O4RhV (P2/c) by r²SCAN → density ρ 5.90 g/cm³, energy above the lowest-energy combination of other phases 25 meV/atom, E_coh 5.41 eV/atom
Cl3PbRb (Pnma) by r²SCAN+rVV10 → density ρ 4.47 g/cm³, energy above the lowest-energy combination of other phases 16 meV/atom, E_coh 3.38 eV/atom
Li2RaS4Sn (I-42m) by r²SCAN → density ρ 4.04 g/cm³, energy above the lowest-energy combination of other phases -26 meV/atom, E_coh 3.88 eV/atom
FK (Pm-3m) by r²SCAN → density ρ 3.00 g/cm³, energy above the lowest-energy combination of other phases 57 meV/atom, E_coh 3.74 eV/atom [lab value: FK (Fm-3m): cohesive energy = 3.81 eV per atom; FK (carobbiite, Fm-3m): density = 2.48 g/cm³]
double perovskite BiCl6Cs2Cu by r²SCAN+rVV10 → density ρ 4.43 g/cm³, energy above the lowest-energy combination of other phases 2 meV/atom, E_coh 3.24 eV/atom
CClTh (P-3m1) by r²SCAN+rVV10 → density ρ 7.00 g/cm³, energy above the lowest-energy combination of other phases 281 meV/atom, E_coh 6.33 eV/atom
Rb2Mn3Cl8 (P-3m1) by r²SCAN+rVV10 → density ρ 2.58 g/cm³, energy above the lowest-energy combination of other phases 123 meV/atom, E_coh 3.52 eV/atom
Hg2Rb (P63/mmc), non-spin-polarized by r²SCAN → density ρ 8.21 g/cm³, E_coh 0.81 eV/atom, electronic DOS g(EF) 0.47 per eV per atom [lab value: Hg2Rb (KHg2 type, Imma): density = 8.06 g/cm³]
CaHf4O9 (I-4) by r²SCAN → density ρ 9.01 g/cm³, E_coh 7.48 eV/atom
CuInSe4Y2 (Cmcm) by r²SCAN+rVV10 → density ρ 5.58 g/cm³, energy above the lowest-energy combination of other phases 56 meV/atom, E_coh 4.76 eV/atom
TaFe4Al8 (I4/mmm) by r²SCAN → density ρ 5.78 g/cm³, energy above the lowest-energy combination of other phases 18 meV/atom, E_coh 4.52 eV/atom, electronic DOS g(EF) 0.42 per eV per atom
GaSiSe (R-3m) by r²SCAN+rVV10 → density ρ 4.00 g/cm³, energy above the lowest-energy combination of other phases 16 meV/atom, E_coh 3.95 eV/atom
chalcopyrite AlLiTe2 by r²SCAN → density ρ 3.98 g/cm³, energy above the lowest-energy combination of other phases -57 meV/atom, E_coh 3.28 eV/atom
Ni2Se3 (Cmc21) by r²SCAN → density ρ 6.90 g/cm³, energy above the lowest-energy combination of other phases 77 meV/atom, E_coh 3.66 eV/atom, electronic DOS g(EF) 0.53 per eV per atom
antiperovskite Mn4N (Pm-3m) by r²SCAN → density ρ 6.19 g/cm³, energy above the lowest-energy combination of other phases -17 meV/atom, E_coh 3.85 eV/atom, electronic DOS g(EF) 0.44 per eV per atom [lab value: density = 6.76 g/cm³ (X-ray)]
Pt2Ag2Au5In3 (P4/mmm) by r²SCAN → density ρ 15.05 g/cm³, energy above the lowest-energy combination of other phases 74 meV/atom, E_coh 3.67 eV/atom, electronic DOS g(EF) 0.22 per eV per atom
CCaO3 (P-1), non-spin-polarized by r²SCAN+rVV10 → density ρ 2.83 g/cm³, E_coh 6.16 eV/atom [lab value: CCaO3 (R-3c): density = 2.7102 g/cm³ (293 K), cohesive energy = 2849.3 kJ/mol (298 K, enthalpy of atomisation at 298.15 K)]
Pt3Cu3Al2 (Pn-3m) by PBE → density ρ 12.43 g/cm³, energy above the lowest-energy combination of other phases 64 meV/atom, E_coh 4.80 eV/atom, electronic DOS g(EF) 0.31 per eV per atom
B2CrO6Zr (P-1) by r²SCAN+U → density ρ 4.17 g/cm³, energy above the lowest-energy combination of other phases 63 meV/atom
KNi2P2 (I4/mmm) by r²SCAN+rVV10 → density ρ 4.02 g/cm³, energy above the lowest-energy combination of other phases 27 meV/atom, E_coh 4.12 eV/atom, electronic DOS g(EF) 0.47 per eV per atom
AgF3Rb (I4/mcm) by r²SCAN → density ρ 5.03 g/cm³, energy above the lowest-energy combination of other phases -42 meV/atom, E_coh 3.32 eV/atom, electronic DOS g(EF) 0.22 per eV per atom
Li2BeBr4 (P-3m1) by r²SCAN+rVV10 → density ρ 3.62 g/cm³, E_coh 3.31 eV/atom
Ga2O6Re (P42/mnm) by r²SCAN → density ρ 7.59 g/cm³, energy above the lowest-energy combination of other phases 61 meV/atom, E_coh 5.25 eV/atom
Fe3Ge2Sb (P6/mmm) by r²SCAN → density ρ 7.69 g/cm³, energy above the lowest-energy combination of other phases 64 meV/atom, E_coh 4.04 eV/atom, electronic DOS g(EF) 0.16 per eV per atom